Simulation summary

Crystal	Space group	Theory	Result
Sr16YSc15O40	Cm	HSE	calculated bandgap energy 5.3 eV
SnRuPrH2	#194	r²SCAN	mass density 7.76 g/cc; energy relative to competing phases 12 meV/atom; Fermi-level density of states 0.44 per eV per atom